Crystal; Symmetry; Case; Functional; Remark; Formation energy E_f [eV]
InGaAsSb; Pmm2, No. 25; neutral As self-interstitial (As_i), 24-atom supercell, referenced to the pure elements; DFT (PBEsol); -; 2.10
La2Pd3Ge5; C2/c, No. 15; neutral Ge antisite on the Pd site (Ge_Pd) (5-fold site), 40-atom supercell, referenced to the pure elements; DFT (PBEsol); -; 1.80
Al2NP; Pmn21, No. 31; neutral interstitial O (O_i), 32-atom supercell, referenced to the pure elements; r2SCAN meta-GGA; -; -2.64
MoOBr4; I4, No. 79; neutral O vacancy (V_O), 30-atom supercell, referenced to the pure elements; r2SCAN+rVV10; -; 2.97
Ba4Ga3Ge; Pmm2, No. 25; neutral Ge vacancy (V_Ge), 32-atom supercell, referenced to the pure elements; DFT (PBEsol); -; 1.73
Au2CuIn2Sn; R3m, No. 160; neutral Cu antisite on the Au site (Cu_Au) (next to 1 Cu, 4 In and 3 Sn), 24-atom supercell, referenced to the pure elements; r2SCAN meta-GGA; -; 0.61
VPt4Pd2; C2/m, No. 12; neutral Pd antisite on the Pt site (Pd_Pt) (next to 4 Pd, 6 Pt and 2 V), 28-atom supercell, referenced to the pure elements; r2SCAN+SOC; doubtful: it includes the strain energy of another functional's geometry; 0.11
SnSi5CGe5; Pmm2; neutral Si vacancy (site 1 of 5), 48-atom cell, from the pure elements; DFT-LDA; doubtful: it includes the strain energy of another functional's geometry; 2.36
Rh2CoAl4; P4/mmm, No. 123; neutral Rh antisite on the Co site (Rh_Co), 28-atom supercell, referenced to the pure elements; AM05; doubtful: it includes the strain energy of another functional's geometry; -0.97
Zr4NbCN4; R-3m; neutral Zr vacancy (next to 6 N), 30-atom cell, from the pure elements; r2SCAN+SOC; doubtful: it includes the strain energy of another functional's geometry; 2.74
Sc3Ir2Zn; P4/mmm, No. 123; neutral Ir antisite on the Sc site (Ir_Sc) (14-fold site), 24-atom supercell, referenced to the pure elements; r2SCAN meta-GGA; -; 1.73
In4Ga3As2Sb5; P1; neutral Sb-on-Ga antisite (next to 3 As and 3 Sb), 28-atom cell, from the pure elements; BEEF-vdW; doubtful: it includes the strain energy of another functional's geometry; 0.43
TiSnS2Se2; P-3m1, No. 164; neutral Ti vacancy (V_Ti), 54-atom supercell, referenced to the pure elements; HSE06+D3(BJ); doubtful: it includes the strain energy of another functional's geometry; 8.80
MgNb2S4; Pnnm, No. 58; neutral interstitial H (H_i), 28-atom supercell, referenced to the pure elements; HSE06 hybrid DFT; doubtful: it includes the strain energy of another functional's geometry; 1.29
Sc3PtZn3Si2; P31m, No. 157; neutral interstitial Xe (Xe_i), 27-atom supercell, referenced to the pure elements; HSE06 hybrid DFT; doubtful: it includes the strain energy of another functional's geometry; 10.86
HfTiSi2O8; P3, No. 143; neutral O vacancy (V_O) (site 3 of 4), 36-atom supercell, referenced to the pure elements; r2SCAN meta-GGA; -; 6.13
Ti4AlGeC2; P-6m2, No. 187; neutral Al antisite on the Ti site (Al_Ti) (site 1 of 2), 32-atom supercell, referenced to the pure elements; r2SCAN meta-GGA; -; 1.84
CaBi2ZrO6; R3; neutral O interstitial, 30-atom cell, from the pure elements; SevenNet-l3i5 (machine-learned potential); -; 0.86
Hf5Al2N3; R-3m; neutral N vacancy (site 1 of 2), 40-atom cell, from the pure elements; r2SCAN+SOC; doubtful: it includes the strain energy of another functional's geometry; 4.71
Hg2TeBr3; P21/c; neutral Te vacancy, 24-atom cell, from the pure elements; optB88-vdW; -; 1.28
Zr3Ta2AlC2; P3m1, No. 156; neutral Zr vacancy (V_Zr) (site 3 of 3), 32-atom supercell, referenced to the pure elements; TM; doubtful: it includes the strain energy of another functional's geometry; 4.89
VCuZn6; P4/mmm, No. 123; neutral Zn antisite on the vanadium site (Zn_V), 32-atom supercell, referenced to the pure elements; optB88-vdW; doubtful: it includes the strain energy of another functional's geometry; 0.55
Cd4SSe3; C2/m; neutral H interstitial, 32-atom cell, from the pure elements; HSE06 hybrid DFT; doubtful: it includes the strain energy of another functional's geometry; 0.79
MgCd2S3; Cm, No. 8; neutral S vacancy (V_S) (site 2 of 6), 36-atom supercell, referenced to the pure elements; DFT-LDA; doubtful: it includes the strain energy of another functional's geometry; 3.14
BaNb5O8; P4/m, No. 83; neutral interstitial Ar (Ar_i), 28-atom supercell, referenced to the pure elements; HSE06 hybrid DFT; doubtful: it includes the strain energy of another functional's geometry; 7.11
In3AlP3Sb; Pm; neutral Al-on-Sb antisite, 32-atom cell, from the pure elements; HSE06 hybrid DFT; doubtful: it includes the strain energy of another functional's geometry; 1.72
CrAu2; I4/mmm; neutral Au vacancy, 24-atom cell, Au-rich; PET-OMat-S (machine-learned potential); -; 1.13
Ga8AsSb7; P2, No. 3; neutral Sb vacancy (V_Sb) (site 1 of 3), 32-atom supercell, referenced to the pure elements; HSE06 hybrid DFT; doubtful: it includes the strain energy of another functional's geometry; 3.60
Mn2ZnO6; P-31m, No. 162; neutral Mn vacancy (V_Mn), 27-atom supercell, referenced to the pure elements; AM05; doubtful: it includes the strain energy of another functional's geometry; 7.38
Ca3AuIn3Ge2; P31m, No. 157; neutral Ge vacancy (V_Ge), 27-atom supercell, referenced to the pure elements; HSE06 hybrid DFT; doubtful: it includes the strain energy of another functional's geometry; 1.22
Sc12TiAl3; P4/mmm, No. 123; neutral Al vacancy (V_Al) (site 1 of 2), 32-atom supercell, referenced to the pure elements; r2SCAN meta-GGA; -; 3.72
TaMnPt2; P4/mmm, No. 123; neutral Mn vacancy (V_Mn), 32-atom supercell, referenced to the pure elements; r2SCAN meta-GGA; -; 2.18